DFT results

Crystal & Space group & System & Theory & Remark & Result \\
\hline
Cd5STe4 & Cm & Se_Te (site 4 of 4), substituted fraction x = 1/12 & r²SCAN & - & energy of substitution -0.36 eV \\
Sr3Ga2O6 & I4/mmm & (101) surface, 11.3 Å film & r²SCAN & - & computed Eg (direct) 2.477 eV \\
BaMgAu2 & R-3m & - & r²SCAN & - & density of electronic states g(E) within roughly 0.2 eV on either side of the Fermi level 0.483 states/eV per atom; mean Fermi velocity ⟨vF⟩ 6.302 10⁵ m/s \\
CoPS & P21/c & (010) surface, 5.3 Å film & r²SCAN & - & ionization potential 5.16 eV \\
Cd8S3Se5 & P3m1 & Va_Se⁰ (site 1 of 5), 48-atom supercell & LDA & - & computed max. energy gap near EF 0.614 eV; computed energy of the lowest unoccupied state relative to the highest occupied state 0.614 eV \\
Al12Ga3Zn & P4/mmm & Va_Al⁰ (site 1 of 5), 32-atom supercell & r2SCAN+D3(BJ) & - & density of electronic states g(E) within roughly 0.4 eV on either side of the Fermi level 0.369 states/eV per atom \\
Ni2ZrHf2Si3 & C2/m & - & HSE06 & - & formation enthalpy -0.95 eV atom⁻¹ \\
Ca5In2 & C2/c & neutral Ca vacancy (13-fold site), 28-atom cell, In-rich & HSE06 & doubtful: it includes the strain energy of another functional's geometry & energy of formation 1.34 eV \\
Heusler InAg2Y & - & (110)-oriented surface, slab thickness = 7.3 Å & r²SCAN & - & surface energy per unit area 1.11 J/m2 \\
Sr6SiSn2 & P-62m & - & r²SCAN & - & average volume per atom 36.8 Å3/atom \\
CuSbS & Pnma & - & SevenNet-0 (machine-learned potential) & - & bulk modulus B0 51 GPa \\
CaPb4S5 & I4/m & neutral S vacancy (next to 2 Ca and 4 Pb), 40-atom cell, from the pure elements & r²SCAN & - & energy of formation 3.21 eV \\
Ca2GaGeAs & P21/m & (010) surface, 4.1 Å film & TM & doubtful: it includes the strain energy of another functional's geometry & surface energy per unit area 0.73 J/m2 \\
MoW4Ta2 & R-3m & Re_W (next to 3 Mo, 4 Ta and 7 W), substituted fraction x = 1/16 & PBEsol & - & density of electronic states g(E) within roughly 0.4 eV on either side of the Fermi level 0.404 states/eV per atom \\
Sr3Nb2O8 & R-3m & - & GW (G₀W₀@HSE06) & - & strong-absorption onset (α = 10 μm⁻¹) 7.061 eV; 589 nm reflectivity 9.243 %; refractive index at 589 nm 1.874; k (589 nm) 0.000; refractive index at 193 nm 2.354; k (193 nm) 0.000 \\
AlTi2C MAX phase & P63/mmc & Au_Ti, substituted fraction x = 1/16 & vdW-DF3-opt2 & doubtful: it includes the strain energy of another functional's geometry & energy of substitution 3.25 eV \\